Computed values

Within GLLB-SC, Zr$_3$Ge$_3$N$_8$ in R3 (-2% (0001) biaxial strain) is found to have an electron band mass of 1.09 mₑ.

Within GLLB-SC, BaSrTi$_2$O$_6$ in P4/mmm (under +1.5% shear between [110] and [001]) (remark: doubtful: the result may have an error that comes from the set-up or the analysis) is found to have an electron band mass of 0.77 mₑ.

Within PBEsol, Pb3ZrHfSnO9 in Pm (+1% strain along the [100] axis, no transverse cell relaxation) (remark: doubtful) is found to have an electron band mass of 0.38 mₑ.

Within GFN1-xTB (tight binding), Ge$_2$Si$_3$ in C2/m (remark: doubtful) is found to have an electron band mass of 0.28 mₑ.

PbGeSi$_2$O$_8$ in C2 was studied in PBE, where its electron band mass equals 0.79 mₑ.

Within PBEsol, CsO3Cl in P21/m (remark: doubtful) is found to have an electron band mass of 1.92 mₑ.

Within PBEsol, In$_3$AlP$_3$As in Aem2 (-1% strain applied along the [010] axis) is found to have an electron band mass of 0.07 mₑ.

CdSnF$_6$ in R$\bar{3}$ was studied in revPBE, where its electron band mass equals 0.55 mₑ.

In$_2$Ga$_3$Al$_3$N$_8$ in Pm was studied in rSCAN, where its electron band mass equals 0.21 mₑ.

Within PBE, W$_2$MoO$_9$ in P$\bar{3}$m1 (remark: doubtful: the gap is so narrow that the bands may be inverted) is found to have an electron band mass of 0.21 mₑ.

Within PBEsol, Na$_3$BrI$_2$ in P4/mmm is found to have an electron band mass of 0.26 mₑ.

Within r2SCAN, HfGeO$_4$ in C2/m is found to have an electron band mass of 0.48 mₑ.